Calculated properties

formula  symmetry  theory  result  expt.
CaBiO2Cl  P21/m  r²SCAN  density 5.31 g/cm³; energy above competing phases -62 meV/atom; cohesive energy 4.49 eV/atom  -
BiBrO3Ti  C2/m, #12  r²SCAN+rVV10  density 6.31 g/cm³; energy above competing phases 42 meV/atom; cohesive energy 5.21 eV/atom  -
C4Nb3Zr  Cmmm, #65  r²SCAN  density 7.45 g/cm³; energy above competing phases 9 meV/atom; cohesive energy 7.67 eV/atom; states at Fermi level 0.36 per eV per atom  -
Ir2Ru  P-3m1, #164  r²SCAN  density 19.24 g/cm³; energy above competing phases 21 meV/atom; cohesive energy 6.85 eV/atom; states at Fermi level 0.89 per eV per atom  -
CdCsErTe3  Cmcm, #63  HSE06+D3  density 6.39 g/cm³; energy above competing phases -18 meV/atom  density 6.016 g/cm³ (orthorhombic, X-ray density)
Ruddlesden-Popper Eu3O7Ti2  -  r²SCAN  density 7.24 g/cm³; energy above competing phases 1 meV/atom; cohesive energy 6.39 eV/atom; states at Fermi level 0.38 per eV per atom  -
Hg2NiTeO6  R-3  r²SCAN+U+rVV10  density 9.66 g/cm³; energy above competing phases 15 meV/atom  -
Ir3Pa  Pm-3m, #221  r²SCAN+rVV10  density 20.19 g/cm³; energy above competing phases -234 meV/atom; cohesive energy 8.30 eV/atom; states at Fermi level 0.42 per eV per atom  -
BiLiO6Si2  C2/c, #15  r²SCAN  density 5.25 g/cm³; energy above competing phases 28 meV/atom; cohesive energy 5.53 eV/atom  -
ordered Sr0.75Ca0.25S  Cmmm, #65  r²SCAN  density 3.38 g/cm³; energy above competing phases 14 meV/atom; cohesive energy 4.86 eV/atom  -
Cu12O16OsP3  P1, #1  r²SCAN  density 5.91 g/cm³; energy above competing phases 142 meV/atom; cohesive energy 4.52 eV/atom  -
Ca24Mg7O32Sn  Fmmm, #69  r²SCAN0  density 3.57 g/cm³; energy above competing phases 119 meV/atom  -
O4Sb4Se3  Amm2, #38  r²SCAN  density 6.25 g/cm³; energy above competing phases 223 meV/atom; cohesive energy 3.37 eV/atom  -
Co3Ga2Y  P6/mmm, #191  r²SCAN  density 7.57 g/cm³; energy above competing phases 76 meV/atom; cohesive energy 4.31 eV/atom; states at Fermi level 0.56 per eV per atom  -
La5O13Si3  P63/m, #176  r²SCAN  density 5.47 g/cm³; energy above competing phases 49 meV/atom; cohesive energy 6.86 eV/atom  -
AlGaMgO4  Imma, #74  r²SCAN  density 4.55 g/cm³; energy above competing phases 18 meV/atom; cohesive energy 5.61 eV/atom  -
LaSbZr  I4/mmm, #139  r²SCAN  density 6.88 g/cm³; energy above competing phases 71 meV/atom; cohesive energy 5.01 eV/atom; states at Fermi level 0.78 per eV per atom  -
Hf3Si  P42/n, #86  r²SCAN+rVV10  density 11.93 g/cm³; energy above competing phases 42 meV/atom; cohesive energy 6.78 eV/atom; states at Fermi level 0.78 per eV per atom  -
BaTi6O13  P-1  r²SCAN  density 4.56 g/cm³; energy above competing phases 1 meV/atom; cohesive energy 6.72 eV/atom  -
AgF4Hg  I4/mcm, #140  r²SCAN  density 7.58 g/cm³; energy above competing phases -6 meV/atom; cohesive energy 2.60 eV/atom  -
N5Sc4Zr  I4/m, #87  r²SCAN  density 4.93 g/cm³; cohesive energy 6.75 eV/atom; states at Fermi level 0.146 per eV per atom  -
AlHf4P  I422, #97  r²SCAN+rVV10  density 11.49 g/cm³; energy above competing phases -16 meV/atom; cohesive energy 6.44 eV/atom; states at Fermi level 0.33 per eV per atom  -
ordered Hg0.2Cd0.8Se0.8S0.2  Imm2, #44  r²SCAN+rVV10  density 5.96 g/cm³; energy above competing phases 18 meV/atom; cohesive energy 2.62 eV/atom  -
Cu8Nb4O32PbSr8Y3  Immm, #71  r²SCAN  density 6.15 g/cm³; energy above competing phases 32 meV/atom; cohesive energy 5.65 eV/atom; states at Fermi level 0.11 per eV per atom  -
K3N5W2  I41, #80  r²SCAN  density 4.71 g/cm³; energy above competing phases -28 meV/atom; cohesive energy 4.88 eV/atom  -
Na3Sr3GaAs4  P63mc  r²SCAN  density 3.86 g/cm³; energy above competing phases -22 meV/atom; cohesive energy 3.09 eV/atom  -
As3SiZr2  P-4m2, #115  r²SCAN  density 6.49 g/cm³; energy above competing phases 32 meV/atom; cohesive energy 5.00 eV/atom; states at Fermi level 0.27 per eV per atom  -
AgCsTe3Zr  P21/m, #11  r²SCAN+rVV10  density 5.80 g/cm³; energy above competing phases -7 meV/atom; cohesive energy 3.86 eV/atom  -
ordered CdSiSb0.5P1.5  C2, #5  r²SCAN+rVV10  density 4.47 g/cm³; energy above competing phases 55 meV/atom; cohesive energy 3.38 eV/atom  -
ScC  Pnma  r²SCAN  density 3.81 g/cm³; energy above competing phases 8 meV/atom; cohesive energy 6.40 eV/atom; states at Fermi level 0.27 per eV per atom  ScC (Fm-3m): density 3.59 g/cm³
NiBe  Pm-3m  r²SCAN  density 6.49 g/cm³; energy above competing phases -81 meV/atom; cohesive energy 4.68 eV/atom; states at Fermi level 0.53 per eV per atom  density 6.25 g/cm³ (B2)
AsInTeZn  R3m, #160  r²SCAN  density 5.56 g/cm³; energy above competing phases 10 meV/atom; cohesive energy 2.72 eV/atom  -